{"compound": "H-covered Si(111) surface, apart from the reacting sites", "system": "reaction SiH3CH3(g) → SiH3* + CH3* (dissociative adsorption) at two neighbouring top atoms (bare Si and bare Si), slab model with a 1.15 nm² lateral cell", "method": "transition-state theory on HSE06-D3(BJ)//r2SCAN+rVV10", "remark": "r2SCAN+rVV10 missed its lab check on barriers", "log10 of the gas-surface reaction rate in s⁻¹ per free site at a reactant gas pressure of 1 Torr and 400 °C": -2.3, "log10 of the gas-surface reaction rate in s⁻¹ per free site at a reactant gas pressure of 1 Torr and 600 °C": -1.3, "log10 of the gas-surface reaction rate in s⁻¹ per free site at a reactant gas pressure of 1 Torr and 800 °C": -0.6, "log10 of the gas-surface reaction rate in s⁻¹ per free site at a reactant gas pressure of 1 Torr and 1000 °C": -0.1, "log10 of the rate coefficient in s⁻¹ for crossing the barrier out of the adsorbed state at 400 °C": 5.0, "log10 of the rate coefficient in s⁻¹ for crossing the barrier out of the adsorbed state at 600 °C": 6.5}
{"compound": "amorphous SiO2 presenting 1.4 free OH per nm²", "system": "ligand transfer O* + SO2Cl2 → O-SO2Cl* + Cl*, which hands Cl to a top Si atom (originally bonded to 4 O), periodic surface cell, 1.45 nm² in area", "method": "transition-state theory on HSE06-D3(BJ)//r2SCAN+rVV10", "remark": "not checked against measurements; one patch of a glass that a learned potential made; the site is in a strained three-membered ring; the surface is metastable, as it has a lower form", "log10 of the rate of passing over the activation barrier in s⁻¹ per available site, gas reactant at 1 Torr, 150 °C": -20.7, "log10 of the rate of passing over the activation barrier in s⁻¹ per available site, gas reactant at 1 Torr, 250 °C": -16.6, "log10 of the rate of passing over the activation barrier in s⁻¹ per available site, gas reactant at 1 Torr, 350 °C": -13.9, "log10 of the unimolecular rate constant in s⁻¹ at 150 °C, adsorbed state to transition state": -16.5, "log10 of the unimolecular rate constant in s⁻¹ at 250 °C, adsorbed state to transition state": -11.1, "log10 of the unimolecular rate constant in s⁻¹ at 350 °C, adsorbed state to transition state": -7.3}